orthorhombic Ti3Ge [Cmcm, orthorhombic], (100) face, 9.0 Å thin film
functional: DFT (LDA)
surface energy: 2.6 J/m2

orthorhombic CaMg2S3 [Immm, orthorhombic], (010) face, 10.8 Å thin film
functional: SCAN+rVV10
remark: doubtful: it includes the strain energy of another functional's geometry
surface energy: 0.5 J/m2

triclinic Y6NiBr10 [P-1, triclinic], (010) face, 8.1 Å thin film
functional: MACE-MPA-0 (machine-learned potential)
surface energy: 0.1 J/m2

hexagonal Mg3Y3Au2Ga [P-62m, hexagonal], (10-10) face, 19.7 Å thin film
functional: DFT-HSE06
remark: doubtful: it includes the strain energy of another functional's geometry
surface energy: 1.3 J/m2

tetragonal CaAgAsO4 [I-4, tetragonal], (100) face, 8.4 Å thin film
functional: DFT-PBEsol
surface energy: 0.5 J/m2

monoclinic RbTiSe2 [C2/c, monoclinic], (001) face, 5.5 Å thin film
functional: HSE03
remark: doubtful: it includes the strain energy of another functional's geometry
surface energy: 0.5 J/m2

tetragonal Pd6ZnSi [I4/mmm, tetragonal], (100) face, 8.1 Å thin film
functional: rev-vdW-DF2
remark: doubtful: it includes the strain energy of another functional's geometry
surface energy: 1.6 J/m2

orthorhombic In4PAs3 [Pmn21, orthorhombic], (100) face, 8.5 Å thin film
functional: PBEsol+D3
remark: doubtful: it includes the strain energy of another functional's geometry
surface energy: 0.7 J/m2

trigonal PtNi5 [P-3m1, trigonal], (10-10) face, 6.6 Å thin film
functional: MEAM (force field)
surface energy: 1.8 J/m2

MnIr5 [Cmmm], (010) surface, 5.7 Å film
functional: DFT-HSE06
remark: doubtful: it includes the strain energy of another functional's geometry
surface energy: 3.1 J/m2

TaW4Mo5 [P4/mmm], (101) surface, 6.2 Å film
functional: EAM (force field)
surface energy: 2.7 J/m2

tetragonal Cd2GeSe4 [I-42m, tetragonal], (101) face, 10.5 Å thin film
functional: DFT-HSE06
surface energy: 0.2 J/m2

rhombohedral RhCoPt2 [R-3m, rhombohedral], (11-20) face, 4.0 Å thin film
functional: PET-OMat-S (machine-learned potential)
surface energy: 2.1 J/m2

monoclinic Tl2HgBr4 [C2/m, monoclinic], (001) face, 22.2 Å thin film
functional: DFT-r2SCAN
surface energy: 0.1 J/m2

orthorhombic bismuth oxide (Bi2O3) [Pbcn, orthorhombic], (010) face, 5.2 Å thin film
functional: DFT-HSE06
surface energy: 0.2 J/m2

monoclinic Ag2Cu3Al [P2/m, monoclinic], (001) face, 13.1 Å thin film
functional: DFT-r2SCAN
surface energy: 1.2 J/m2